Crystal	Symmetry	Method	Remark	Enthalpy of mixing ΔH_mix from the I-42d end members Si2GeN4 and ZrSi2N4 [meV/atom]
ZrSi4GeN8	I-4	PBE	doubtful: the cell and its end members may not have kept one structure	68.18